Calculated properties

crystal & space group & method & remark & E$_{form}$ [eV/atom] \\
\hline
triclinic InB$_{4}$PSb$_{3}$As & P1, no. 1 & optB86b-vdW & doubtful: it includes the strain energy of another functional's geometry & 0.3 \\
Na2TlInI4 & P2/m & DFT-PBEsol & - & -1.0 \\